{"formula": "Ge2BiSb3Te2Se6", "sg": "Cm", "xc": "HSE06", "remark": "doubtful: it includes the strain energy of another functional's geometry", "mixing energy relative to Ge2BiSb3Te8 and Ge2BiSb3Se8 in the Cm structure [meV per atom]": 20.90}
{"formula": "Ge2BiSb3Te4Se4", "sg": "Cm", "xc": "HSE06", "remark": "doubtful: it includes the strain energy of another functional's geometry", "mixing energy relative to Ge2BiSb3Te8 and Ge2BiSb3Se8 in the Cm structure [meV per atom]": 37.27}